DFT results

With rev-vdW-DF2, we obtain for CH₂CH₂OH* on PhEt-covered Ru(0001) (1.3 PhEt nm⁻²) (1.59 nm² cell, PhEt: ethylbenzene) (remark: this method missed its lab check on clean surfaces) a ΔE_form with CH₄, H₂O and H₂ gases as the energy reference of 1.45 eV.
Calculations on adsorbed NH₂ on Mo(110) with preadsorbed C₆H₆ at 1.7 per nm² (cell cross-section 1.75 nm^2) with RPBE//rev-vdW-DF2 (remark: the same calculation in rev-vdW-DF2 missed its lab check on clean surfaces) yield a formation energy relative to NH₃(g) and H₂(g) of -0.47 eV.
Calculations on AlF2 adsorbed on Rh(111) with RPBE//rev-vdW-DF2 (remark: the same calculation in rev-vdW-DF2 missed its lab check) yield a ΔEf (vs. Al(s), HF(g), H₂(g)) of -3.43 eV.
Calculations on CH₂NH₂/IrSi(011), Si-terminated, axes b < a < c with r2SCAN+rVV10//rev-vdW-DF2 (remark: the same calculation in rev-vdW-DF2 missed its lab check) yield a ΔE_form with CH₄, NH₃ and H₂ gases as the energy reference of 0.11 eV.
Calculations on O_i in a-InGaZnO₄ (at a site where it rests at charge 0 as a peroxide ion, with O bonded to Ga at 2.00 Å, Zn at 2.28 Å, and O bonded to Ga at 1.93 Å, Zn at 2.14 Å, In at 2.43 Å, Fermi level at the conduction band minimum, against ½O2) with r2SCAN (remark: a learned potential made the glass; not checked against measurements, and a related check on crystals missed; one site in one model) yield a charged-state formation energy (q = 0) of 0.67 eV.
Calculations on adsorbed H atom on CH₃-precovered Ir(111), CH₃ precoverage 7.8 × 10¹⁴ cm⁻² (cell cross-section 1.03 nm^2) with rev-vdW-DF2 (remark: this method missed its lab check on clean surfaces) yield a formation energy relative to H₂(g) of -0.28 eV and an adsorption energy difference from the bare surface (positive if weaker) of 0.22 eV.